{"compound": "amorphous HfO2 with 6.7 OH per nm²", "system": "surface O atom (bonded to 2 Hf, and to Hf of the adsorbate; 1.5 Å below the adsorbate-free surface's top heavy atom) beside the adsorbed product of the step O-H* + O-Hf(C5H5)(NMe2)2* → (O)2Hf(C5H5)(NMe2)* + HNMe2 (earlier: HfCp(NMe2)3 binds at O-H and loses NMe2 as HNMe2), coverage 0.84 per nm²", "method": "PBEsol ΔSCF on r2SCAN+rVV10 geometries", "remark": "its lab check passed, but had no case like this; one small patch, and a learned potential made the glass; the product may have lower forms", "O 1s binding energy (referenced to the vacuum level of the adsorbate-free surface, calibrated to one measured line) [eV]": 534.71, "EB(O 1s) − EB(substrate O 1s) [eV]": 0.20}